Rh7ScCa2P3 (I-4m2, no. 119), neutral calcium-site vacancy (V_Ca), vs. pure elements, 26 atoms/cell; HSE06 (remark: doubtful: it includes the strain energy of another functional's geometry); defect formation energy 4.1 eV
MgIrRhAl (F-43m), neutral Al-on-Ir antisite, 32-atom cell, from the pure elements; PBEsol (remark: doubtful); defect formation energy 0.7 eV
Zn3Hg2S4Se (I-4m2, no. 119); PET-OMat-S (machine-learned potential); volume 23 Å³ per atom
In3Ti2 (P4/m, no. 83), tantalum at the titanium position (Ta_Ti), 1/12 substitution; MACE-MPA-0 (machine-learned potential); substitution energy 0.9 eV
InAgBa4 (101) (P4/mmm, no. 123), film thickness 7.9 Å; HSE06 (remark: doubtful: it includes the strain energy of another functional's geometry); surface energy 0.4 J/m²
MnAuCs2Br6 (100) (I4/mmm, no. 139), film thickness 3.9 Å; PBEsol; ionization potential 6.0 eV
C14 TaCo2 (P63/mmc), Ga substituting for Co (site 2 of 2), 12.5% Ga; PBEsol+DMFT; largest lasting moment of a d shell in the paramagnet 0.333 μB; largest instantaneous moment of a d shell 1.513 μB
HfV2O6 (C2/m), (110) surface, 9.7 Å film; AM05 (remark: doubtful: it includes the strain energy of another functional's geometry); surface energy 0.9 J/m²
CrNbN (P4/nmm, no. 129), tantalum at the niobium position (Ta_Nb), 1/8 substitution; r2SCAN-L; substitution energy 0.0 eV
InHf3Zr2N4 (Cm); PET-MAD-S 1.6 (machine-learned potential); transverse speed of sound in a polycrystal 2.869 km/s; elastic Debye temperature 390.3 K
ZnCuNiY (11-20) (R3m, no. 160), film thickness 4.1 Å; r²SCAN; surface energy 1.4 J/m²
PtBa2Si (010) (Amm2, no. 38), film thickness 7.5 Å; SG4 (remark: doubtful: it includes the strain energy of another functional's geometry); surface energy 0.8 J/m²
palmierite-type V2Sr3O8, aluminum at the vanadium position (Al_V), 1/8 substitution; PBEsol; net spin moment of the cell 2 μB; largest spin moment on one atom 0.468 μB
InK3Br4 (I4/mmm, no. 139); HSE03; theoretical smallest direct gap 3.024 eV; hole mass (harmonic mean over directions) 0.431 m_e
PtAg3 (Pm-3m), Cd substituting for Ag, 1 in 24; PBEsol (remark: doubtful: the k-mesh, or the interpolation on it, may be too coarse); density of states within about 0.4 eV of the Fermi level 0.311 states/eV per atom
Nb2HgTl5S8 (C2, no. 5), close dopant pair; r2SCANh (remark: doubtful: it includes the strain energy of another functional's geometry); interaction energy of the pair (negative for attraction) -0.811 eV
Ge2Bi2Se5 (P-3m1), sheet, 1 layer; LDA; electron affinity 5.1 eV
CaLaRh4In2 (P-6m2); PBEsol (remark: without LO-TO splitting); top optical phonon 215 cm⁻¹
ZrGe2N4 (R3m), Al substituting for Ge (3-fold site), 1 in 8; LDA (remark: doubtful: the moment doesn't fit the electron count, so bands are partly filled on this k-mesh); net spin moment of the cell 0.632 μB; largest spin moment on one atom 0.050 μB
BiZn2ScO6 (R3, no. 146), indium at the zinc position (In_Zn) (site 2 of 2), 1/8 substitution; r2SCAN+D3(BJ) (remark: doubtful); net spin moment of the cell 0.333 μB; largest spin moment on one atom 0.017 μB
Sn5In4 (I4/mmm, no. 139), neutral indium-site vacancy (V_In), 27-atom supercell, In-rich conditions; PET-OMat-S (machine-learned potential); defect formation energy 0.4 eV
TaTiC (11-20) (P3m1, no. 156), film thickness 7.6 Å; WC (remark: doubtful: it includes the strain energy of another functional's geometry); surface energy 3.2 J/m²
CsSbF4 (C2); optB88-vdW; theoretical widest gap near the Fermi level 4.451 eV; theoretical gap between filled and empty levels 4.451 eV
CrAuTe2 (10-10) (R-3m, no. 166), film thickness 3.4 Å; HSE06; work function 5.1 eV
Cs3KCl4 (Cmmm), neutral K vacancy, 32-atom cell, from the pure elements; r2SCAN+D3(BJ)-ATM; defect formation energy 5.7 eV
In3Rh2Hf3 (P-62m, no. 189), iron at the rhodium position (Fe_Rh), 1/6 substitution; vdW-DF-cx (remark: doubtful: it includes the strain energy of another functional's geometry); substitution energy 1.2 eV
InAuMgCa, (110)-oriented film, around 12 Å in thickness, indices relative to the ordered structure's axes; MS-B86bl; work function 3.8 eV
GaRuSr2 (R3m, no. 160), neutral gallium on the ruthenium site (Ga_Ru), vs. pure elements, 28 atoms/cell; HSE06 (remark: doubtful: it includes the strain energy of another functional's geometry); defect formation energy -0.7 eV
Mn2NbZr (110) (Fm-3m, no. 225), film thickness 4.4 Å; PBEsol; work function 3.9 eV
Al2ZnW (I-4m2, no. 119); HSE06; density of states within about 0.4 eV of the Fermi level 0.121 states/eV per atom
A15 V3Si (Pm-3n, no. 223); optPBE-vdW; density of states within about 0.4 eV of the Fermi level 1.300 states/eV per atom
NaCl-type NdP (001), film thickness 5.8 Å; PET-OMat-S (machine-learned potential); surface energy 0.6 J/m²